DFT results

According to rev-vdW-DF2, the reaction Rh(MeCp)(chd)* → Rh(MeCp)* + chd* on Rh(211) precovered with 7.3 CO per nm² (1.78 nm² cell, chd: 1,3-cyclohexadiene) (remark: the saddle has no imaginary mode on a rigid slab; the layer rearranges into a higher form than its reference, and a lower one may exist; the saddle is mainly another motion than the bond's breaking) has a Rh-C distance in the transition state (breaking bond) of 3.35 Å, a net Bader charge on the adsorbate in the transition state of 0.37 e and a zero-point correction to the forward barrier of -0.09 eV.